First-principles data

Li2MnFeO4 in No. 2 / r2SCAN+U / formation energy: -2.04 eV per atom
Ra4FeO5 in No. 63 / r2SCAN+U / formation energy: -2.40 eV per atom
KBiF6 in R-3 / r²SCAN / net magnetic moment μ: 0.00 μB/atom
Mg5Fe6O11 in No. 5 / HSE06 / redshift of the HSE06 gap Eg upon FM alignment of the moments: 0.45 eV / HSE06 energy gap of the FM spin configuration: 2.18 eV
CsNbNF3 in No. 12 / r²SCAN / cell volume per atom: 18.5 Å^3/atom
V2GaC in No. 194 / PBEsol, quasi-harmonic to first order / average linear thermal expansion coefficient at 300 K (PBEsol): 7.2 10⁻⁶/K / linear thermal expansivity α averaged from 300 K to 1000 K using the PBEsol functional: 8.4 10⁻⁶/K / PBEsol Grüneisen parameter γ at 300 K: 1.43
K3SeS2 in P31m, start: HSE06 / GW (G0W0 from HSE06) / calculated energy band gap: 3.75 eV
CuNpF6 in No. 87 / r²SCAN / formation energy: -3.12 eV per atom
Hf2ZrBeN in Cmcm / r²SCAN / net magnetic moment μ: 0.00 μB/atom
SrFeO2F in Ima2 / r²SCAN / cell volume per atom: 12.4 Å^3/atom
Ca2Zn2TiN4 in No. 166 / HSE06 / calculated energy band gap: 1.27 eV
LaIrO3 in No. 62 / r²SCAN / ρ: 9.89 g/cm³ / signed distance to the hull of all other phases (positive above): 65 meV per atom / cohesive energy (E_coh): 6.15 eV per atom
Ta5Zn18 in No. 164 / r²SCAN / ρ: 9.91 g/cm³ / signed distance to the hull of all other phases (positive above): 56 meV per atom / cohesive energy (E_coh): 2.93 eV per atom / DOS(EF): 0.43 per eV per atom
CsPd4As2 in No. 166 / r²SCAN / cell volume per atom: 21.9 Å^3/atom
Be2ScF7 in No. 12 / r²SCAN / formation energy: -3.76 eV per atom
Ba2NI in No. 164 / r2SCAN+rVV10 / cell volume per atom: 30.6 Å^3/atom